DFT results

Q: What does r2SCAN give for SrAlSiN₃ (Cc)?
A: The mass per unit volume is 4.19 g/cm3, the formation energy with respect to competing phases is 5 meV per atom and the E_coh per atom is 5.53 eV/atom.
Measurements on SrAlSiN3 (orthorhombic, Cmc21) find a density of 4.145 g/cm³ (calculated from X-ray cell).

Q: What does r2SCAN+rVV10 give for a KBr(100) (Fm3̄m)/BaSe(100) (Fm3̄m) junction?
A: The work per unit area to separate the interface into two free surfaces is 0.559 J/m2, the closest atomic contact across the interface is 3.28 Å and the interface dipole potential is -0.183 eV.

Q: What does r2SCAN+rVV10 with HSE06 band edges give for the Cu(111)–polar orthorhombic hafnia-type HfO₂(110) interface?
A: The electron injection barrier is 2.81 eV.

Q: What does r2SCAN+rVV10 with HSE06 band edges give for a BaF₂(111) (Fm3̄m)/Xe(111) (Fm3̄m) junction?
A: The ΔEv (film relative to the substrate) is -0.886 eV and the ΔEc (film relative to the substrate) is 0.979 eV.

Task: estimate the r2SCAN+rVV10 result for a Sb₂Te(0001) (P3̄m1)/InF₃(011̄2) (R3̄c) junction (remark: this method failed a lab check: work of separation).
Answer: work per unit area to separate the interface into two free surfaces 0.276 J/m2

Task: estimate the r2SCAN+rVV10 result for a CoSi₂(111) (Fm3̄m)/CaO₂H₂(0001) (P3̄m1) junction.
Answer: closest atomic contact across the interface 2.85 Å and interface dipole potential 0.702 eV

Task: estimate the r2SCAN+rVV10 result for a RuAl(110) (Pm3̄m)/KI(100) (Fm3̄m) junction (remark: this method failed a lab check: work of separation).
Answer: work per unit area to separate the interface into two free surfaces 0.561 J/m2

Task: estimate the r2SCAN+rVV10 with HSE06 band edges result for a BaH₂(100) (Pnma)/AlAs(110) (F4̄3m) junction.
Answer: ΔEv (film relative to the substrate) -1.30 eV and ΔEc (film relative to the substrate) 0.606 eV

Q: What does r2SCAN give for alpha-Ga₂O₃ (R3̄c) (partner: Ag(111))?
A: The W_adh with Ag(111) (DFT, r²SCAN) is 0.70 J/m2, the adhesion-to-cohesion ratio for contact with silver (111) at the r²SCAN level is 0.39 and the r2SCAN interface energy with Ag(111) is 1.43 J/m2.

Q: What does HSE06 + spin-orbit coupling give for In0.625Al0.375As/GaAs0.0625Sb0.9375 on InP(001)?
A: The ΔEc (second layer relative to the first layer) is 0.497 eV, the ΔEv (first layer relative to the second layer) is -0.957 eV, the theoretical band gap of the first layer is 1.15 eV and the theoretical band gap of the second layer is 0.688 eV.

Task: estimate the r2SCAN result for the interface between Ti₅Si₃ and AlGaAs₂(110).
Answer: interface energy per unit area 0.859 J/m2

Q: What does r2SCAN give for an amorphous SiO₂/HfO₂ gate stack with 75% Nb–25% Dy oxide dipole layer (remark: a learned potential made the glass)?
A: The extra thickness is 3.14 Å and the formation energy E_f per cation (crystalline oxide reference) is -0.098 eV.

Task: estimate the r2SCAN+rVV10 with HSE06 band edges result for a HfO₂(011) (Pbca)/GeO₂(101̄0) (P3₁21) junction.
Answer: ΔEv (film relative to the substrate) 0.659 eV and ΔEc (film relative to the substrate) 1.24 eV

Task: estimate the r2SCAN+rVV10 result for an Ag(111) (Fm3̄m)/MgCl₂(0001) (P3̄m1) junction.
Answer: closest atomic contact across the interface 3.23 Å and interface dipole potential 0.716 eV

Task: estimate the r2SCAN+rVV10 result for P4/nmm TaMoN(001) on Fm-3m NbN(100).
Answer: work per unit area to separate the interface into two free surfaces 3.55 J/m2, closest atomic contact across the interface 2.23 Å and Φ(film) − Φ(substrate) -0.501 eV

Q: What does r2SCAN+rVV10 give for P4/nmm PrOI(001) on P63/mmc CuAlO2(10-10)?
A: The work per unit area to separate the interface into two free surfaces is 0.268 J/m2, the closest atomic contact across the interface is 3.30 Å and the interface dipole potential is -0.182 eV.

Q: What does r2SCAN with HSE06 band edges give for the interface between RuO₂ and Si(110) (remark: this method failed a lab check: a barrier's change between two nitrides or other such compounds on Si or Ge)?
A: The electron injection barrier is -0.0798 eV and the hole injection barrier is 1.20 eV.

Q: What does r2SCAN give for Be5Zn7P8 (P-4m2)?
A: The theoretical Eg (direct) is 1.09 eV.

Q: What does r2SCAN+rVV10 give for an IrO₂(101) (P4₂/mnm)/ZrNi₃(101̄0) (P6₃/mmc) junction?
A: The work per unit area to separate the interface into two free surfaces is 4.11 J/m2, the closest atomic contact across the interface is 1.89 Å and the Φ(film) − Φ(substrate) is 0.594 eV.

Task: estimate the r2SCAN with HSE06 band edges result for the interface between WGe₂ and Si(111).
Answer: electron injection barrier 0.677 eV and hole injection barrier 0.442 eV

Task: estimate the r2SCAN+rVV10 result for a ZnF₂(110) (P4₂/mnm)/SrMg₂As₂(0001) (P3̄m1) junction.
Answer: work per unit area to separate the interface into two free surfaces 0.934 J/m2, closest atomic contact across the interface 1.94 Å and interface dipole potential 1.02 eV

Task: estimate the r2SCAN+rVV10 with HSE06 band edges result for a LiBr(110) (Fm3̄m)/GaN(110) (F4̄3m) junction.
Answer: ΔEv (film relative to the substrate) -1.09 eV and ΔEc (film relative to the substrate) 2.03 eV

Q: What does r2SCAN+rVV10 with HSE06 band edges give for the TiN(001)–Sr-terminated SrHfO₃(101) interface?
A: The electron injection barrier is 0.988 eV.

Q: What does r2SCAN+rVV10 give for an InSe(0001) (P6₃/mmc)/Sb₂TeSe₂(0001) (R3m) junction?
A: The work per unit area to separate the interface into two free surfaces is 0.284 J/m2 and the closest atomic contact across the interface is 3.89 Å.

Q: What does r2SCAN+rVV10 give for a MoS₂(0001) (P6₃/mmc)/Ag₂ZnSnS₄(001) (I4̄2m) junction?
A: The work per unit area to separate the interface into two free surfaces is 0.403 J/m2, the closest atomic contact across the interface is 2.55 Å and the interface dipole potential is -0.380 eV.

Q: What does r2SCAN+rVV10 give for a GaN(100) (F4̄3m)/NaF(100) (Fm3̄m) junction?
A: The work per unit area to separate the interface into two free surfaces is 0.926 J/m2, the closest atomic contact across the interface is 2.27 Å and the interface dipole potential is 2.56 eV.

Q: What does r2SCAN+rVV10 with HSE06 band edges give for a Cr(110) (Im3̄m)/ZnSe(110) (F4̄3m) stack (remark: this method failed a lab check: a barrier's change between two metals on one substrate)?
A: The electron injection barrier is -0.0162 eV and the hole injection barrier is 2.36 eV.
Experimentally, Cr on ZnSe has a Schottky barrier for electrons of 1.26 eV (Cr/Au contact, vapour-phase-grown ZnSe).

Task: estimate the r2SCAN result for ε-TaN (P6̄2m).
Answer: E_f -1.4 eV/atom
Experimentally, TaN (phase not stated) has a formation enthalpy of -58.2 kcal/mol (298 K).

Q: What does r2SCAN+rVV10 with HSE06 band edges give for Ia-3 In2O3(110) on I-42d CuBS2(101)?
A: The ΔEv (film relative to the substrate) is -1.79 eV and the ΔEc (film relative to the substrate) is -1.92 eV.

Q: What does r2SCAN+rVV10 with HSE06 band edges give for a GaS(0001) (P6₃/mmc)/Zn₂SnO₄(101) (Imma) [spinel (111)] junction?
A: The ΔEv (film relative to the substrate) is -0.539 eV and the ΔEc (film relative to the substrate) is -1.08 eV.

Task: estimate the r2SCAN result for Ta₃N (C2/c).
Answer: mass per unit volume 15.66 g/cm3, formation energy with respect to competing phases 5 meV per atom, E_coh per atom 7.94 eV/atom and total DOS at the Fermi energy 0.33 per eV per atom

Task: estimate the r2SCAN+rVV10 result for Cr(110) on KTaO3(110) (cubic perovskite structure) (remark: this method failed a lab check: a work of adhesion's change between two substrates).
Answer: contact angle (CA) 112 deg